Relaxed structures from a DFT study of these cases:
- F on N's site with added H near the interface of Si3N4 on the polar faces of GaN
- F on N's site near the interface of Si3N4 on the polar faces of GaN

They can include metastable forms and reference structures, such as a clean host or a free molecule. Learned potentials proposed many of the starting structures, and made any amorphous part.

A periodic cell (FGa75H22N145Si50, net moment 1 μB), relaxed in r2SCAN:
293
Lattice="11.4786 0 0 -0.4415 11.4701 0 -0.2932 -0.2245 23.9293" pbc="T T T"
N 10.16 1.236 0.414
N 0.039 6.618 0.516
N 9.185 4.397 0.668
N 10.536 9.633 0.74
N 1.694 0.436 0.823
N 6.995 1.967 0.792
N 3.847 2.714 0.824
N 0.772 3.562 0.814
N 6.137 4.973 0.752
N 3.084 5.755 0.817
N 2.183 8.854 0.774
N 4.313 11.096 0.764
N 8.297 7.347 0.899
N 5.27 8.067 0.857
N 7.402 10.408 0.975
Ga 8.738 2.5 1.246
Ga 0.399 1.68 1.323
Ga 1.811 7.014 1.286
Ga 10.133 7.826 1.288
Ga 0.85 10.176 1.322
Ga 9.217 10.979 1.254
Ga 3.388 0.904 1.423
Ga 5.695 3.172 1.406
Ga 2.592 4.08 1.449
Ga 10.952 4.856 1.389
Ga 7.848 5.55 1.438
Ga 4.764 6.255 1.4
Ga 3.935 9.337 1.445
Ga 6.529 0.281 1.45
Ga 6.996 8.62 1.521
N 9.204 10.958 3.231
N 0.346 1.747 3.29
N 8.797 2.511 3.266
N 10.971 4.802 3.302
N 1.73 7.068 3.261
N 10.11 7.82 3.256
N 0.825 10.116 3.309
N 6.537 0.204 3.399
N 3.5 0.954 3.365
N 5.66 3.265 3.368
N 2.579 3.996 3.394
N 7.877 5.537 3.355
N 4.83 6.317 3.372
N 7 8.624 3.425
N 3.936 9.371 3.36
Ga 10.504 9.656 3.836
Ga 1.696 0.478 3.887
Ga -0.002 6.565 3.898
Ga 8.324 7.327 3.946
Ga 2.157 8.833 3.912
Ga 10.094 1.239 3.973
Ga 7.018 2.002 3.964
Ga 3.911 2.73 4.027
Ga 0.812 3.496 3.984
Ga 9.216 4.271 3.98
Ga 6.114 5.03 4.025
Ga 3.044 5.798 3.966
Ga 5.234 8.089 4.044
Ga 7.46 10.434 3.993
Ga 4.347 11.157 4.043
N 1.707 0.506 5.844
N 0.005 6.535 5.83
N 2.183 8.83 5.846
N 10.474 9.64 5.797
N 10.101 1.223 5.942
N 7.017 1.998 5.934
N 0.823 3.494 5.944
N 9.227 4.294 5.937
N 3.044 5.797 5.936
N 8.324 7.35 5.894
N 7.456 10.428 5.946
N 3.918 2.738 5.982
N 6.141 5.046 5.97
N 5.236 8.108 5.982
N 4.338 11.16 5.992
Ga 10.134 7.827 6.205
Ga 0.826 10.145 6.281
Ga 6.556 0.219 6.599
Ga 3.433 0.959 6.622
Ga 0.392 1.708 6.618
Ga 8.776 2.502 6.592
Ga 5.686 3.257 6.6
Ga 2.589 4.017 6.595
Ga 11.004 4.778 6.573
Ga 7.906 5.584 6.6
Ga 4.802 6.311 6.596
Ga 1.735 7.09 6.551
Ga 7.01 8.645 6.575
Ga 3.886 9.374 6.608
Ga 9.22 10.913 6.62
F 10.267 7.239 8.026
H 0.559 10.115 8.102
N 8.758 2.549 8.544
N 11.034 4.729 8.542
N 7.933 5.697 8.539
N 4.806 6.314 8.545
N 1.747 7.102 8.515
N 6.963 8.684 8.517
N 6.509 0.23 8.563
N 3.399 0.962 8.591
N 0.401 1.698 8.605
N 5.678 3.28 8.551
N 2.588 4.022 8.56
N 3.837 9.367 8.559
N 9.181 10.982 8.567
Ga 9.205 4.355 9.139
N 0.666 10.096 9.146
Ga 10.079 1.257 9.213
Ga 6.994 2.009 9.191
Ga 3.91 2.754 9.219
Ga 6.176 5.073 9.164
Ga 3.057 5.795 9.197
Ga 0.118 6.434 9.2
Ga 8.407 7.578 9.236
Ga 5.221 8.114 9.153
Ga 7.423 10.453 9.193
Ga 4.289 11.152 9.188
Ga 0.858 3.466 9.254
Ga 2.123 8.841 9.338
Ga 1.682 0.461 9.422
Ga 10.252 9.585 9.544
N 9.191 4.36 11.066
N 6.135 5.003 11.113
N 3.001 5.811 11.145
N -0.069 6.653 11.068
N 8.313 7.373 11.135
N 5.238 8.073 11.093
N 4.263 11.109 11.132
N 10.055 1.264 11.158
N 6.988 1.978 11.159
N 3.899 2.77 11.18
N 7.428 10.418 11.172
N 0.825 3.537 11.254
N 2.155 8.829 11.28
N 1.731 0.478 11.399
N 10.512 9.813 11.582
Ga 6.472 0.171 11.719
Ga 8.765 2.583 11.709
Ga 10.947 4.869 11.681
Ga 4.796 6.272 11.714
Ga 6.984 8.618 11.748
Ga 5.671 3.241 11.781
Ga 7.852 5.625 11.754
Ga 10.069 7.934 11.786
Ga 3.937 9.301 11.81
Ga 3.514 0.995 11.901
Ga 0.325 1.738 11.916
Ga 2.602 4.061 11.931
Ga 1.682 7.052 11.87
Ga 9.095 11.052 11.981
Ga 0.91 10.124 12.093
H 0.115 1.575 13.445
N 6.096 -0.026 13.547
H 3.907 1.189 13.501
N 8.92 2.952 13.569
N 10.788 5.183 13.606
N 4.997 6.11 13.609
N 6.979 8.282 13.63
N 8.056 5.76 13.674
N 9.993 7.777 13.676
N 2.946 4.268 13.805
N 1.4 7.109 13.779
N 4.064 8.68 13.787
N 5.578 3.152 13.855
N 9.002 0.009 13.979
H -0.026 4.509 14.02
N 1.588 9.805 14.008
H 6.547 3.389 14.095
Si 9.135 4.565 14.108
Si 8.393 7.402 14.177
Si 5.493 7.606 14.221
H 4.264 9.611 14.185
Si -0.22 6.814 14.299
Si 4.556 4.647 14.355
Si 5.529 1.313 14.541
H 0.438 2.652 14.471
Si 2.385 8.325 14.516
H 9.303 10.976 14.517
Si 6.932 11.183 14.641
Si 8.797 1.724 14.739
N 0.549 3.389 15.175
N 7.207 1.378 15.282
Si 2.174 3.896 15.276
Si 0.893 10.588 15.281
N 1.507 0.799 15.509
N 10.665 10.631 15.694
N 3.368 2.721 15.847
N 9.201 4.319 15.774
N 4.631 0.427 15.908
N 10.077 1.831 15.927
N 5.691 7.631 15.931
N 8.465 7.85 15.88
N 6.573 10.164 15.938
N -0.386 6.772 16.042
N 4.709 4.819 16.087
Si 10.611 3.449 16.193
N 2.799 8.028 16.202
Si -0.118 0.796 16.285
Si 3.01 1.161 16.285
H 9.043 5.11 16.385
N 1.956 5.243 16.409
Si 7.033 8.58 16.452
Si 9.805 7.576 16.914
Si 4.375 7.916 16.925
N 1.287 10.03 16.924
Si 5.258 10.853 16.927
H 6.407 2.03 17.044
Si 4.54 3.325 16.977
Si 3.454 5.381 17.207
Si 0.505 5.736 17.17
Si -0.368 10.193 17.316
N 11.076 4.196 17.631
Si 2.509 9.159 17.62
N 4.246 9.565 17.552
N 5.694 2.339 17.713
H 6.812 6.036 17.842
N 2.583 1.341 17.93
N -0.152 0.313 18.011
N 10.306 8.906 17.956
N 9.399 6.425 18.103
N 4.07 6.68 18.114
N 6.859 0.108 18.175
N 3.502 3.987 18.198
N 7.088 8.757 18.162
H 2.03 0.604 18.341
N 0.61 6.734 18.603
H 8.741 2.131 18.651
Si 7.926 5.981 18.801
Si 2.669 2.721 18.932
Si 7.374 10.349 18.884
Si 5.92 1.262 19.146
N 9.634 2.196 19.133
Si 10.06 3.875 19.063
N 8.355 4.415 19.338
Si 10.357 0.677 19.423
Si 10.569 6.501 19.382
N 2.11 8.836 19.35
N 8.98 10.661 19.513
Si 6.504 8.115 19.724
Si 10.113 9.287 19.657
Si 4.282 6.264 19.832
N 4.979 -0.075 19.948
N 1.294 3.017 19.957
Si 1.611 7.255 19.95
N 3.805 2.293 20.121
N 10.928 4.967 20.085
N 5.434 4.891 20.165
N 2.571 5.845 20.277
N 7.499 6.851 20.254
N 9.905 7.761 20.328
N 4.897 7.912 20.281
N 6.641 9.745 20.32
N 6.398 2.461 20.363
Si 7.115 4.023 20.433
N 2.144 0.307 20.506
Si 1.13 4.642 20.605
N -0.026 9.879 20.614
Si 1.72 10.053 20.591
Si 4.895 3.358 20.746
Si 3.777 0.733 20.788
Si 4.784 9.728 20.802
Si 1.133 1.588 21.046
N 10.992 0.928 21.132
H -0.383 10.698 21.122
Si 8.694 7.365 21.471
H 0.173 8.226 21.525
N 0.711 7.36 21.565
N 3.143 9.869 21.681
Si 7.267 10.091 21.913
N 8.363 0.285 22.132
N 7.365 4.288 22.168
N 0.783 4.823 22.312
N 8.211 8.742 22.32
N 4.519 3.633 22.403
N 9.545 6.018 22.357
N 5.537 10.144 22.401
H 7.562 0.823 22.482
N 4.083 0.937 22.463
Si 9.803 1.26 22.482
N 1.681 2.294 22.525
N 10.126 3.033 22.502
H 5.505 6.114 22.556
Si -0.163 6.225 22.631
Si 8.971 4.387 22.823
Si 5.789 4.714 22.933
Si 4.06 10.829 22.948
Si 3.433 2.405 23.033
Si 0.388 3.346 23.025
H 10.162 9.389 23.648
H 1.959 8.638 23.682
H 7.934 7.271 23.818
H 5.015 7.881 23.765
H 6.872 10.099 23.926

A periodic cell (FGa75H22N145Si50, net moment 1 μB), relaxed in r2SCAN:
293
Lattice="11.4786 0 0 -0.4415 11.4701 0 -0.2932 -0.2245 23.9293" pbc="T T T"
H 7.229 10.341 0.009
N 10.164 1.227 0.432
N 0.034 6.625 0.533
N 9.182 4.395 0.67
N 1.686 0.43 0.832
N 6.991 1.963 0.788
N 3.836 2.71 0.833
N 0.762 3.558 0.827
N 6.126 4.974 0.751
N 3.058 5.768 0.845
N 2.166 8.857 0.813
N 10.536 9.631 0.775
N 4.302 11.091 0.779
N 8.298 7.351 0.916
N 5.252 8.076 0.869
N 7.414 10.412 0.998
Ga 8.737 2.49 1.245
Ga 1.791 7.027 1.339
Ga 10.133 7.833 1.332
Ga 9.231 10.974 1.303
Ga 6.525 0.276 1.45
Ga 0.401 1.673 1.354
Ga 5.689 3.166 1.4
Ga 10.946 4.863 1.4
Ga 7.842 5.547 1.433
Ga 4.75 6.258 1.398
Ga 0.84 10.181 1.371
Ga 3.37 0.899 1.451
Ga 2.58 4.082 1.456
Ga 6.985 8.622 1.519
Ga 3.912 9.338 1.483
N 0.354 1.732 3.335
N 8.796 2.495 3.268
N 10.964 4.812 3.32
N 1.706 7.091 3.327
N 10.098 7.837 3.311
N 9.218 10.936 3.289
N 6.532 0.194 3.402
N 3.471 0.944 3.402
N 5.648 3.249 3.36
N 2.567 4 3.4
N 7.863 5.524 3.351
N 4.813 6.314 3.371
N 6.98 8.622 3.426
N 3.902 9.366 3.403
N 0.814 10.121 3.352
Ga 8.301 7.317 3.934
Ga 10.531 9.658 3.944
Ga 1.682 0.448 3.987
Ga 10.091 1.231 3.994
Ga 7.013 1.993 3.959
Ga 3.896 2.73 4.021
Ga 0.802 3.498 3.994
Ga 9.209 4.258 3.972
Ga 6.091 5.017 4.003
Ga 3.026 5.802 3.972
Ga -0.029 6.571 3.95
Ga 5.217 8.082 4.04
Ga 2.119 8.863 4.013
Ga 7.457 10.426 3.997
Ga 4.343 11.156 4.053
N 7.011 1.982 5.934
N 9.217 4.27 5.934
N 6.098 5.019 5.948
N 3.017 5.805 5.944
N -0.041 6.551 5.909
N 8.277 7.315 5.876
N 1.689 0.452 5.963
N 10.099 1.203 5.968
N 3.897 2.741 5.974
N 0.81 3.503 5.956
N 5.218 8.095 5.981
N 2.127 8.88 5.969
N 10.534 9.625 5.952
N 7.468 10.407 5.96
N 4.349 11.16 6.001
Ga 10.068 7.816 6.247
Ga 7.863 5.525 6.541
Ga 6.992 8.625 6.545
Ga 6.569 0.204 6.601
Ga 3.45 0.966 6.62
Ga 0.385 1.726 6.632
Ga 8.769 2.481 6.586
Ga 5.669 3.231 6.586
Ga 2.577 4.022 6.599
Ga 10.983 4.777 6.59
Ga 4.78 6.297 6.588
Ga 1.715 7.092 6.575
Ga 3.893 9.375 6.607
Ga 0.819 10.156 6.643
Ga 9.226 10.894 6.635
F 9.795 7.252 8.1
N 8.772 2.49 8.544
N 5.665 3.216 8.542
N 7.823 5.497 8.491
N 4.787 6.296 8.543
N 1.715 7.122 8.529
N 7.003 8.631 8.503
N 6.58 0.182 8.57
N 3.482 0.989 8.58
N 0.402 1.74 8.614
N 2.582 4.032 8.566
N 11.002 4.802 8.557
N 3.898 9.37 8.553
N 0.88 10.228 8.612
N 9.264 10.881 8.611
Ga 9.208 4.292 9.135
Ga 5.214 8.095 9.141
Ga 10.1 1.238 9.217
Ga 7.003 1.974 9.195
Ga 3.907 2.762 9.226
Ga 6.086 4.98 9.164
Ga 3.023 5.81 9.202
Ga 0.049 6.54 9.219
Ga 8.108 7.248 9.156
Ga 2.14 8.897 9.244
Ga 7.481 10.396 9.215
Ga 4.342 11.153 9.18
Ga 1.761 0.502 9.308
Ga 0.844 3.514 9.259
H 10.764 8.309 9.444
Ga 10.676 9.877 9.488
N 8.389 7.397 11.012
N 9.209 4.353 11.059
N 6.157 5.002 11.113
N 3.015 5.82 11.149
N -0.048 6.626 11.106
N 5.268 8.059 11.077
N 4.295 11.104 11.121
N 10.075 1.263 11.157
N 7.005 1.969 11.166
N 3.917 2.781 11.186
N 2.152 8.853 11.202
N 7.465 10.405 11.18
N 1.76 0.462 11.309
N 0.841 3.538 11.258
N 10.592 9.845 11.492
Ga 6.498 0.16 11.723
Ga 8.78 2.578 11.711
Ga 10.967 4.857 11.691
Ga 7.891 5.629 11.73
Ga 4.811 6.263 11.712
Ga 10.133 7.955 11.741
Ga 7.018 8.607 11.716
Ga 5.69 3.235 11.795
Ga 1.7 7.069 11.846
Ga 3.95 9.294 11.764
Ga 3.535 0.992 11.871
Ga 0.365 1.725 11.877
Ga 2.614 4.067 11.936
Ga 9.13 11.051 11.966
Ga 0.98 10.147 12.095
H 0.197 1.53 13.412
N 6.112 -0.033 13.548
H 3.916 1.175 13.483
N 8.948 2.958 13.565
N 10.802 5.199 13.612
N 8.093 5.781 13.639
N 5.018 6.106 13.606
N 10.008 7.815 13.635
N 6.998 8.274 13.593
N 2.957 4.278 13.808
N 1.413 7.137 13.758
N 4.076 8.679 13.755
N 5.59 3.152 13.864
N 9.027 0.005 13.967
H -0.011 4.532 14.037
N 1.611 9.825 13.997
H 6.558 3.387 14.11
Si 9.155 4.576 14.1
H 4.283 9.617 14.135
Si 8.415 7.422 14.159
Si 5.508 7.608 14.202
Si -0.208 6.838 14.279
Si 4.567 4.649 14.359
Si 5.542 1.309 14.54
H 0.45 2.653 14.462
Si 2.406 8.335 14.504
H 9.326 10.979 14.518
Si 6.953 11.185 14.637
Si 8.817 1.727 14.732
N 0.556 3.393 15.163
N 7.228 1.379 15.272
Si 2.181 3.899 15.275
Si 0.907 10.596 15.278
N 1.52 0.804 15.511
N 10.679 10.634 15.688
N 3.375 2.726 15.847
N 9.204 4.326 15.765
N 4.645 0.431 15.906
N 10.091 1.833 15.922
N 5.705 7.642 15.912
N 8.479 7.86 15.862
N 6.593 10.168 15.934
N -0.379 6.787 16.024
N 4.717 4.825 16.09
Si 10.617 3.454 16.185
N 2.816 8.033 16.186
Si -0.106 0.799 16.288
Si 3.022 1.166 16.286
H 9.051 5.113 16.382
N 1.96 5.249 16.402
Si 7.047 8.585 16.449
Si 9.813 7.582 16.907
Si 4.389 7.917 16.914
N 1.299 10.025 16.915
Si 5.271 10.855 16.925
H 6.416 2.036 17.05
Si 4.546 3.33 16.98
Si 3.457 5.384 17.206
Si 0.508 5.745 17.161
Si -0.356 10.193 17.312
N 4.259 9.564 17.544
N 11.081 4.204 17.62
Si 2.522 9.159 17.617
N 5.698 2.342 17.714
H 6.819 6.037 17.835
N 2.592 1.344 17.93
N 10.311 8.909 17.95
N -0.142 0.312 18.009
N 9.403 6.428 18.092
N 4.077 6.685 18.107
N 6.861 0.11 18.175
N 3.503 3.99 18.196
N 7.095 8.757 18.159
H 2.05 0.603 18.346
N 0.612 6.74 18.594
H 8.742 2.132 18.658
Si 7.932 5.982 18.796
Si 2.675 2.722 18.936
Si 7.377 10.351 18.886
Si 5.919 1.263 19.15
N 9.645 2.197 19.122
Si 10.066 3.877 19.057
N 8.359 4.416 19.334
N 2.116 8.838 19.345
Si 10.364 0.678 19.423
Si 10.573 6.503 19.378
N 8.984 10.663 19.508
Si 6.507 8.115 19.725
Si 10.115 9.288 19.654
Si 4.285 6.265 19.831
Si 1.613 7.256 19.948
N 4.981 -0.077 19.95
N 1.3 3.018 19.96
N 3.816 2.289 20.118
N 10.933 4.968 20.079
N 5.434 4.889 20.164
N 7.503 6.849 20.249
N 2.573 5.848 20.273
N 9.903 7.761 20.322
N 4.9 7.912 20.279
N 6.644 9.744 20.32
N 6.404 2.462 20.364
Si 7.118 4.026 20.433
N 2.147 0.308 20.506
Si 1.13 4.642 20.613
N -0.023 9.878 20.606
Si 1.723 10.053 20.59
Si 3.78 0.73 20.794
Si 4.899 3.356 20.752
Si 4.785 9.727 20.807
Si 1.134 1.587 21.05
N 10.994 0.925 21.13
H -0.381 10.696 21.118
Si 8.698 7.361 21.473
H 0.173 8.223 21.523
N 0.711 7.357 21.561
N 3.142 9.867 21.681
Si 7.265 10.086 21.919
N 8.366 0.277 22.139
N 7.365 4.292 22.167
N 0.779 4.819 22.32
N 8.209 8.736 22.321
N 4.516 3.629 22.407
N 9.549 6.015 22.358
N 5.534 10.141 22.406
H 7.566 0.819 22.489
N 4.082 0.932 22.47
Si 9.809 1.249 22.496
N 1.679 2.291 22.531
N 10.125 3.025 22.508
H 5.498 6.113 22.553
Si -0.16 6.228 22.644
Si 8.971 4.384 22.826
Si 5.786 4.715 22.933
Si 3.429 2.398 23.042
Si 0.383 3.341 23.036
Si 4.054 10.822 22.96
H 1.934 8.638 23.721
H 10.173 9.391 23.682
H 7.957 7.28 23.834
H 4.983 7.904 23.778

A periodic cell (FGa75H22N145Si50, net moment 1 μB), relaxed in r2SCAN:
293
Lattice="11.4786 0 0 -0.4415 11.4701 0 -0.2932 -0.2245 23.9293" pbc="T T T"
H 7.27 10.29 0.022
N 10.17 1.22 0.434
N 0.043 6.62 0.528
N 9.185 4.393 0.671
N 1.697 0.419 0.831
N 6.999 1.955 0.787
N 3.846 2.703 0.833
N 0.773 3.552 0.823
N 6.142 4.969 0.756
N 3.078 5.762 0.835
N 2.18 8.854 0.81
N 10.548 9.627 0.775
N 4.31 11.085 0.779
N 8.31 7.348 0.922
N 5.275 8.073 0.886
N 7.429 10.396 1.012
Ga 8.745 2.485 1.244
Ga 0.412 1.665 1.348
Ga 1.808 7.021 1.323
Ga 10.144 7.83 1.332
Ga 9.245 10.964 1.317
Ga 6.538 0.265 1.443
Ga 5.7 3.16 1.4
Ga 2.592 4.079 1.449
Ga 10.954 4.855 1.391
Ga 7.854 5.55 1.448
Ga 4.766 6.253 1.401
Ga 0.85 10.172 1.377
Ga 3.38 0.892 1.452
Ga 3.927 9.331 1.484
Ga 7.007 8.608 1.556
N 0.367 1.721 3.327
N 8.805 2.491 3.263
N 10.977 4.796 3.304
N 1.732 7.084 3.306
N 10.123 7.828 3.303
N 9.234 10.922 3.303
N 6.545 0.186 3.399
N 3.481 0.937 3.403
N 5.664 3.25 3.362
N 2.583 3.993 3.392
N 7.886 5.538 3.371
N 4.834 6.309 3.372
N 3.921 9.357 3.405
N 0.821 10.109 3.358
N 7.014 8.605 3.464
Ga -0.006 6.56 3.923
Ga 1.69 0.435 3.986
Ga 10.103 1.227 3.988
Ga 7.023 1.986 3.954
Ga 3.911 2.724 4.017
Ga 0.819 3.487 3.977
Ga 9.223 4.254 3.966
Ga 6.114 5.018 4.011
Ga 3.046 5.795 3.962
Ga 8.358 7.322 3.992
Ga 2.133 8.851 4.006
Ga 10.541 9.63 3.971
Ga 7.469 10.422 4.01
Ga 5.237 8.075 4.051
Ga 4.355 11.149 4.051
N 0.019 6.5 5.842
N 7.017 1.981 5.929
N 0.835 3.476 5.937
N 9.229 4.269 5.925
N 3.054 5.788 5.932
N 1.693 0.431 5.966
N 10.105 1.209 5.957
N 3.915 2.731 5.971
N 6.132 5.027 5.959
N 8.36 7.334 5.959
N 5.239 8.093 5.99
N 2.135 8.866 5.964
N 10.533 9.596 5.975
N 7.469 10.411 5.97
N 4.354 11.153 5.998
Ga 10.175 7.763 6.417
Ga 6.567 0.207 6.602
Ga 3.454 0.957 6.613
Ga 0.392 1.712 6.623
Ga 8.771 2.487 6.577
Ga 5.683 3.237 6.583
Ga 2.593 4.012 6.587
Ga 11.007 4.747 6.554
Ga 7.898 5.543 6.552
Ga 4.803 6.296 6.592
Ga 1.746 7.066 6.553
Ga 7.014 8.629 6.573
Ga 3.898 9.369 6.605
Ga 0.811 10.133 6.634
Ga 9.227 10.902 6.63
H 10.505 7.192 7.959
N 8.735 2.552 8.534
N 5.668 3.251 8.54
N 11.011 4.721 8.523
N 7.889 5.6 8.501
N 4.799 6.304 8.547
N 1.749 7.091 8.51
N 6.937 8.674 8.524
N 6.541 0.211 8.569
N 3.454 0.981 8.576
N 0.396 1.722 8.607
N 2.587 4.024 8.554
N 3.853 9.379 8.551
N 0.792 10.157 8.623
N 9.191 11.021 8.59
Ga 9.207 4.328 9.137
Ga 0.046 6.48 9.089
Ga 5.175 8.113 9.147
Ga 10.064 1.328 9.207
Ga 6.986 1.995 9.195
Ga 3.906 2.761 9.219
Ga 6.115 5.015 9.165
Ga 3.036 5.796 9.196
Ga 8.065 7.34 9.241
F 9.66 8.464 9.158
Ga 2.11 8.867 9.242
Ga 7.443 10.435 9.213
Ga 4.317 11.154 9.181
Ga 1.74 0.475 9.304
Ga 0.86 3.489 9.251
Ga 10.583 10.078 9.503
N -0.101 6.679 10.989
N 9.179 4.369 11.059
N 6.123 5.001 11.114
N 2.985 5.823 11.142
N 8.284 7.372 11.103
N 5.224 8.069 11.085
N 4.268 11.11 11.122
N 10.053 1.279 11.153
N 6.985 1.979 11.165
N 3.89 2.778 11.178
N 0.818 3.555 11.247
N 2.125 8.858 11.196
N 7.434 10.413 11.181
N 1.727 0.459 11.302
N 10.555 9.832 11.444
Ga 10.941 4.897 11.645
Ga 6.47 0.172 11.722
Ga 8.759 2.593 11.713
Ga 4.777 6.271 11.714
Ga 10.06 7.945 11.714
Ga 6.961 8.626 11.749
Ga 5.66 3.235 11.79
Ga 7.838 5.618 11.768
Ga 1.65 7.076 11.803
Ga 3.915 9.302 11.77
Ga 3.504 0.993 11.872
Ga 0.342 1.74 11.872
Ga 2.593 4.073 11.931
Ga 9.093 11.064 11.966
Ga 0.946 10.141 12.085
H 0.187 1.54 13.407
N 6.094 -0.024 13.548
H 3.885 1.178 13.481
N 8.928 2.965 13.566
N 10.783 5.215 13.577
N 4.998 6.111 13.606
N 9.98 7.822 13.615
N 6.967 8.29 13.62
N 8.061 5.78 13.67
N 1.383 7.139 13.727
N 2.945 4.278 13.802
N 4.049 8.683 13.759
N 5.573 3.154 13.86
N 9.009 0.01 13.967
H -0.022 4.548 13.989
N 1.578 9.822 13.988
H 6.543 3.387 14.1
Si 9.141 4.582 14.099
H 4.251 9.619 14.146
Si 8.389 7.428 14.16
Si 5.482 7.612 14.212
Si -0.233 6.848 14.263
H 0.433 2.664 14.447
Si 4.553 4.651 14.357
Si 5.525 1.314 14.543
Si 2.378 8.331 14.493
H 9.308 10.984 14.518
Si 6.935 11.188 14.638
Si 8.8 1.734 14.734
N 0.54 3.405 15.145
N 7.212 1.383 15.273
Si 2.167 3.902 15.267
Si 0.887 10.599 15.273
N 1.502 0.808 15.509
N 10.659 10.639 15.686
N 3.359 2.727 15.843
N 9.205 4.335 15.762
N 4.628 0.433 15.906
N 10.079 1.84 15.918
N 5.686 7.641 15.92
N 8.466 7.869 15.861
N 6.572 10.171 15.933
N -0.394 6.793 16.012
N 4.704 4.824 16.088
Si 10.612 3.459 16.178
N 2.793 8.033 16.178
Si -0.122 0.803 16.287
Si 3.006 1.167 16.284
H 9.048 5.121 16.379
N 1.948 5.252 16.395
Si 7.03 8.588 16.447
Si 9.8 7.586 16.903
Si 4.366 7.918 16.913
N 1.281 10.029 16.909
Si 5.254 10.856 16.925
H 6.404 2.038 17.049
Si 4.532 3.329 16.977
Si 3.443 5.383 17.204
Si 0.497 5.75 17.151
Si -0.373 10.197 17.31
N 4.238 9.565 17.54
N 11.076 4.205 17.615
Si 2.501 9.16 17.612
N 5.684 2.342 17.712
H 6.809 6.039 17.834
N 2.581 1.343 17.929
N 10.298 8.911 17.948
N -0.155 0.315 18.007
N 9.395 6.429 18.087
N 4.057 6.686 18.105
N 6.849 0.11 18.173
N 3.49 3.989 18.194
N 7.083 8.759 18.157
H 2.041 0.601 18.347
N 0.602 6.743 18.585
H 8.732 2.136 18.667
Si 7.923 5.983 18.793
Si 2.666 2.721 18.936
Si 7.367 10.352 18.884
Si 5.909 1.264 19.148
N 9.638 2.2 19.124
Si 10.06 3.879 19.052
N 8.352 4.417 19.329
N 2.103 8.838 19.341
Si 10.355 0.679 19.425
Si 10.565 6.505 19.372
N 8.974 10.665 19.508
Si 6.5 8.115 19.722
Si 10.106 9.289 19.654
Si 4.275 6.264 19.828
N 4.974 -0.078 19.949
Si 1.603 7.256 19.942
N 1.291 3.016 19.96
N 3.809 2.289 20.119
N 10.927 4.97 20.074
N 5.426 4.89 20.161
N 7.496 6.849 20.247
N 2.562 5.846 20.269
N 9.896 7.761 20.32
N 4.892 7.911 20.274
N 6.637 9.743 20.319
N 6.398 2.463 20.361
Si 7.114 4.026 20.43
N 2.141 0.306 20.504
Si 1.123 4.641 20.609
N -0.031 9.878 20.606
Si 1.715 10.052 20.589
Si 3.774 0.728 20.794
Si 4.894 3.356 20.751
Si 4.778 9.725 20.805
Si 1.13 1.585 21.049
N 10.989 0.924 21.131
H -0.388 10.697 21.117
Si 8.691 7.36 21.472
H 0.165 8.221 21.52
N 0.704 7.356 21.555
N 3.135 9.865 21.679
Si 7.258 10.085 21.918
N 8.362 0.275 22.145
N 7.365 4.289 22.165
N 0.775 4.817 22.315
N 8.202 8.735 22.32
N 4.519 3.626 22.409
N 9.546 6.014 22.357
N 5.528 10.135 22.405
H 7.565 0.814 22.506
N 4.08 0.928 22.468
Si 9.806 1.245 22.498
N 1.68 2.288 22.529
N 10.124 3.022 22.511
H 5.499 6.108 22.558
Si -0.162 6.226 22.641
Si 8.97 4.382 22.827
Si 5.791 4.71 22.938
Si 3.432 2.394 23.042
Si 0.385 3.338 23.033
Si 4.052 10.818 22.96
H 1.949 8.648 23.717
H 10.185 9.394 23.683
H 7.957 7.281 23.841
H 5.024 7.908 23.796
